{"formula": "rhodochrosite (MnCO3)", "sg": "R-3c", "case": "collinear AFM, moments changing sign from one (10-10) plane to the next", "xc": "PBE+U", "remark": "doubtful: it includes the strain energy of another functional's geometry", "energy referenced to the solution from a ferromagnetic initial guess [meV per Mn atom]": -4.53}
{"formula": "monoclinic CdMn2O3", "sg": "C2/m", "case": "spin-restricted", "xc": "DFT (LDA)", "remark": "doubtful: it includes the strain energy of another functional's geometry", "energy referenced to the solution from a ferromagnetic initial guess [meV per Mn atom]": 479.4}
{"formula": "monoclinic MnSbSe2I", "sg": "C2/m", "case": "collinear AFM, moments changing sign from one (001) plane to the next", "xc": "DFT-r2SCAN", "remark": "doubtful: it includes the strain energy of another functional's geometry", "energy referenced to the solution from a ferromagnetic initial guess [meV per Mn atom]": -17.97}
{"formula": "trigonal CdMnSSe", "sg": "P3m1", "case": "spin-restricted", "xc": "vdW-DF-C09", "remark": "doubtful: it includes the strain energy of another functional's geometry", "energy referenced to the solution from a ferromagnetic initial guess [meV per Mn atom]": 1475}
{"formula": "MnSeO4", "sg": "Cmcm", "case": "spins alternating (001) planes", "xc": "PBE+U", "remark": "doubtful: it includes the strain energy of another functional's geometry", "energy referenced to the solution from a ferromagnetic initial guess [meV per Mn atom]": 63.16}
{"formula": "MnS2", "sg": "Pa-3", "case": "no spin", "xc": "DFT-r2SCAN", "energy referenced to the solution from a ferromagnetic initial guess [meV per Mn atom]": 603.2}
{"formula": "orthorhombic MnSO4", "sg": "Cmcm", "case": "spin-restricted", "xc": "DFT-PBEsol", "energy referenced to the solution from a ferromagnetic initial guess [meV per Mn atom]": 2193}
{"formula": "titanite-type MnSi2O5", "case": "spin-restricted", "xc": "DFT-r2SCAN", "remark": "doubtful: it includes the strain energy of another functional's geometry", "energy referenced to the solution from a ferromagnetic initial guess [meV per Mn atom]": 3533}